- Al solute at the Ru(0001)∥bcc-Ta(110) CSL interface, substituting on the most open Ru site, one solute atom per 0.76 nm², matched at 6:5 surface cells, rotated by 19.5°, Ta strained by 0.2% and -1.8%: r²SCAN (remark: not checked against measurements; an idealized interface, with no sites tried inside the Ta) impurity segregation energy with respect to the substitutional position in bulk Ru (negative = attractive) -0.09 eV
- TiPtSi (space group Pnma), crystal structure from r2SCAN, cell edges b, a, c in order of increasing length: PBEsol + Boltzmann transport with a constant mean free path (remark: not checked against measurements) orbital MR (B ⊥ I, Bλ = 100 T nm, three-axis average) 3.7 %, orbital MR (B ⊥ I, Bλ = 1000 T nm, three-axis average) 140 %, ordinary (orbital) longitudinal magnetoresistance averaged over three axes at a field–mean-free-path product of 100 T nm 0.85 %, ordinary (orbital) longitudinal magnetoresistance averaged over three axes at a field–mean-free-path product of 1000 T nm 16 %
- isolated Ir adatom on Rh(111) under 1.5% biaxial tensile strain: RPBE (remark: the same calculation in r2SCAN+rVV10 missed its lab check on metal adatoms; functionals disagree on its spin) ΔE_ads from the free atom (negative = exothermic) -4.569 eV
- gaseous WO(OtBu)4: PBE0-D3(BJ) d_min(W-O), central atom to ligand 1.691 Å, longest W–O distance from central atom to ligand 1.892 Å, q(W) of the central atom, IAO 1.99 e, net Bader charge on the W center 3.11 e
- silicon loss from adsorbed SiN(CH₃)₂ (SiN(CH₃)₂* → N(CH₃)₂* + Si*) on the Ni/Si-terminated NiSi(111) slab: harmonic transition-state theory on rev-vdW-DF2 (remark: this method missed its lab check on barriers) base-10 logarithm of the forward reaction rate constant in s⁻¹ at 200 °C 10.5, base-10 logarithm of the forward reaction rate constant in s⁻¹ at 300 °C 11.0, base-10 logarithm of the forward reaction rate constant in s⁻¹ at 400 °C 11.4, log10 of the reverse rate constant in s⁻¹ at 300 °C, per site at unit coverages 6.5
- alpha-cristobalite SiO₂ (101) surface, single silanol coverage 4.9 /nm², reaction O-SiH(NMe2)2* → O-SiH2(NMe2)* + MeN=CH2 (β-hydride elimination; following O-H* + SiH(NMe2)3 → O-SiH(NMe2)2* + HNMe2; the grafted Si is bonded to one O of the surface), in-plane supercell area 1.63 nm²: transition-state theory on r2SCAN+rVV10 (remark: not checked against measurements; a lower path may exist) log k (base 10, s⁻¹), 100 °C -27.1, log k (base 10, s⁻¹), 200 °C -18.8, log k (base 10, s⁻¹), 300 °C -13.4, log k (base 10, s⁻¹), 400 °C -9.5
- melt-quenched amorphous InGaZnO₄ (quench rate 3 K/ps), O atom (bonded to 1 In and 2 Ga; 3.26 Å from the defect) at an O vacancy (charge +2; the missing O was bonded to 1 In, 1 Ga and 2 Zn; nearest metals Zn at 2.1 Å, In at 2.2 Å, Zn at 2.3 Å, Ga at 2.6 Å and Ga at 3.6 Å): r²SCAN (remark: such values missed their lab check; a learned potential made the glass; includes a lasting rearrangement of the glass) ¹⁷O quadrupolar coupling constant C_Q 6.43 MHz, EFG asymmetry parameter η 0.52
- Mo₃Si(110) slab with one Ru atom substituted at the Mo site 2.4 Å below its Si-terminated surface: rev-vdW-DF2 (remark: this method missed its lab check on pure metals) Ru-for-Mo substitution energy vs. solid ruthenium and molybdenum 0.33 eV, solute segregation energy (zero at the corresponding site 4.1 Å deep, negative where this site is more stable) -0.14 eV
- O_3≡Si• defect near the SiO₂/Si(110) interface (model 2), 3.5 Å deep in a-SiO₂, measured from interface 1: TASK (remark: one site in one model; one charge is only metastable; the same calculation in HSE06 missed its lab check) (0/-1) charge transition level above the Si VBM 2.11 eV
- cubic In₂O₃, Mg substituting for In paired with an O vacancy defect, charge +2, spin 1/2, on the In site with 6 O at a mean 2.19 Å, about C1 symmetry, nucleus: O with 1 Mg at 2.03 Å and 2 In at 2.26 to 2.27 Å, with the most spin: r2SCAN on HSE06 geometries ¹⁷O C_Q -8.78 MHz, Voronoi atomic spin population ρ 0.556 electrons
- Ti at the bcc Mo Σ11 (113)[11̄0] symmetric tilt boundary, substitutional at the most compressed Mo site, one solute per 0.99 nm²: r²SCAN (remark: this method missed its lab check) impurity segregation energy with respect to the substitutional position in bulk Mo (negative = attractive) 0.25 eV
- t-phase (P42/nmc) Hf₀.₅Zr₀.₅O₂ with Gd and Ti dopants on 12.5% and 6.25% of the cation sites and compensating vacancies on 3.12% of the O sublattice, fully relaxed, single Hf₁₃Zr₁₃Gd₄Ti₂O₆₂ SQS: HSE (remark: not checked against measurements; the tetragonal cell is distorted, and is tetragonal only on average) pseudocubic lattice parameter, shortest axis 5.113 Å, length of the middle pseudocubic axis 5.130 Å, longest pseudocubic lattice parameter 5.215 Å